Calculated properties

## HfW2Si6 in C222
PET-OMat-S (machine-learned potential) results
formation energy: -0.32 eV per atom

## LaRhBN in P4/nmm
optPBE-vdW results
N(E) within ~0.2 eV of E_F: 0.229 states/eV per atom

## SbInS3 in P2_1/m
DFT-PBEsol results
one-third of the trace of the high-frequency dielectric tensor: 11.83
orientationally averaged refractive index in the long-wavelength limit: 3.439

## RuAl3 in C2/c
N12 results
cell volume per atom: 14.9 A^3/atom

## LaSCl (lanthanum sulfide chloride) in Pnma
DFT-PBEsol results
remark: without LO-TO splitting
top zone-centre optical mode: 269 1/cm

## MgSc2GeO6 in P-3m1, +1.6% biaxial strain in (0001), no Poisson relaxation
GAM results
lowest optical-branch frequency at the BZ center (negative for an imaginary mode): 28.47 1/cm

## 1T-manganese diselenide
DFT-HSE06 results
calculated bandgap energy: 0.00 eV

## In3AuBi4 in I-42m
PET-OMAD-S (machine-learned potential) results
formation energy: 0.16 eV per atom